Computed values

Ti2Cu3Ag3 [Pmm2], 1 + 1 superlattice; r2SCAN meta-GGA; mean distance from Ag to its 12 nearest neighbours 2.772 Å
Ti6AgAu [Pm-3], 1 + 1 superlattice; PET-OMAD-S (machine-learned potential); formation energy -0.2 eV/atom
orthorhombic Al3 Cu1 Pt2 [Cmmm]; rMS-RPBEl; density of states within about 0.4 eV of the Fermi level 0.233 states/eV per atom
monoclinic Ag2 Bi2 S3 Se3 Sr2 [Pm], 1/1 SL; HSE06 hybrid DFT; mean distance from Se to its 5 nearest neighbours 2.963 Å; mean distance from S to its 5 nearest neighbours 2.908 Å
orthorhombic Ge1 P1 Te2 Y4 [Cmmm]; DFT-LDA; density of states within about 0.4 eV of the Fermi level 0.295 states/eV per atom
tetragonal Al2 Co1 Fe1 Ir2 Mn2 [P$\bar{4}$m2]; r2SCAN meta-GGA (remark: doubtful: the cell's symmetry or starting geometry may have kept it from a lower structure); density of states within about 0.4 eV of the Fermi level 0.568 states/eV per atom; spin polarisation near the Fermi level -2.05 %
rhombohedral Gd1 K1 S2 [R$\bar{3}$m]; PBEsol+SOC; magnetic moment 1.7 μB/atom
Ca1 I1 Mg1 Sb1, isolated sheet; r2SCAN+D3(BJ); ionization potential 5.4 eV
tetragonal Mn1 V2 Zr1 [P4/mmm]; DFT (PBEsol); density of states within about 0.4 eV of the Fermi level 1.057 states/eV per atom
orthorhombic Co8 Ni1 Pd1 [Pmmn], 2/2 SL; DFT (PBEsol); volume 11 Å³/atom
tetragonal Cu2 O2 Sr1 [I4$_{1}$/amd]; vdW-DF2; formation energy -1.7 eV/atom
orthorhombic Al1 Ta3 [Cmcm]; PET-OMAD-S (machine-learned potential); formation energy -0.1 eV/atom [experiment: Al1 Ta3 (phase not stated): formation enthalpy -37.2 kJ/mol (298 K, Knudsen effusion mass spectrometry)]